First-principles data

ordered Cd₀.₅Hg₀.₅Br₂ [No. 12] by DFT-LDA (remark: doubtful) => hole conductivity effective mass (directional harmonic mean) 0.827 mₑ
CdZn2S3 [P3m1], +1.6% biaxial strain in the (0001) plane, other dimensions held by mBJ => hole conductivity effective mass (directional harmonic mean) 0.807 mₑ
MgCdZn2Si2O8 [C2] by DFT (PBEsol) (remark: doubtful) => hole conductivity effective mass (directional harmonic mean) 2.805 mₑ
Sn2ZrTiO6 [P4/mmm] by LDA+U => hole conductivity effective mass (directional harmonic mean) 0.348 mₑ
ordered Ge₀.₂₅Sn₀.₇₅S₁.₂₅Se₀.₇₅ [No. 6] by PBE+D3(BJ) => hole conductivity effective mass (directional harmonic mean) 0.647 mₑ
ordered Hf₀.₇₅Zr₀.₂₅O₂ [No. 115], under biaxial strain of +1.6% in the (110) plane by DFT (PBE) => hole conductivity effective mass (directional harmonic mean) 1.228 mₑ
Zr₂SnHfO₆Se₂ [No. 42] by r2SCAN meta-GGA => hole conductivity effective mass (directional harmonic mean) 0.761 mₑ
SnS, sheet by DFT (PBE) => hole conductivity effective mass (directional harmonic mean) 0.163 mₑ
PbAg₂GeTe₄ [No. 40], under biaxial strain of -1.6% in the (001) plane by DFT (PBEsol) (remark: doubtful: the gap is so narrow that the bands may be inverted) => hole conductivity effective mass (directional harmonic mean) 0.158 mₑ
ordered Mg₀.₂₅Cd₀.₅Zn₀.₂₅O [No. 6], under biaxial strain of -0.8% in the (100) plane by PBE+D4 => hole conductivity effective mass (directional harmonic mean) 0.384 mₑ
TaInN₂F₂ [No. 115] by rev-vdW-DF2 => hole conductivity effective mass (directional harmonic mean) 0.555 mₑ
ordered Hf₀.₅Zr₀.₅O₂ [No. 115] by DFT (PBEsol) (remark: doubtful) => hole conductivity effective mass (directional harmonic mean) 1.605 mₑ
W₂Li₂O₇ [No. 2], under biaxial strain of -2% in the (001) plane by optB88-vdW (remark: doubtful) => hole conductivity effective mass (directional harmonic mean) 4.732 mₑ
Ga₂InN₃ [No. 119], +2% axial strain in the [001] direction by DFT (PBE) => hole conductivity effective mass (directional harmonic mean) 0.152 mₑ, total energy per atom referenced to zero strain 2.069 meV per atom, uniaxial stress σ (positive in tension) 2.701 GPa
YScGaN3 [P3m1], -1% uniaxial strain along [11-20] by DFT (PBEsol) => hole conductivity effective mass (directional harmonic mean) 0.641 mₑ, total energy per atom referenced to zero strain 0.729 meV per atom, uniaxial stress σ (positive in tension) -2.050 GPa
ordered Sn₀.₅Si₀.₅O₂ [No. 4] by r2SCAN meta-GGA (remark: doubtful) => hole conductivity effective mass (directional harmonic mean) 4.870 mₑ